## ScNiGa5 (P4/mmm), neutral gallium on the nickel site, 28-atom supercell, elemental reference states
DFT-PBEsol results
defect formation enthalpy ΔHf: 2.54 eV

## Cs2TiClBr5 (100) surface (I4mm), 7.5-Å-thick slab
hybrid DFT (HSE06) results
calculated bandgap energy: 3.01 eV

## Mg3MnN3 (Cmcm), neutral missing manganese atom, 28-atom supercell, elemental reference states
DFT (r2SCAN) results
defect formation enthalpy ΔHf: 5.13 eV

## Sr8MgIn2 (001) surface (Immm), 16.1-Å-thick slab
hybrid DFT (HSE06) results
remark: doubtful: it includes the strain energy of another functional's geometry
surface energy γ: 0.42 J m⁻²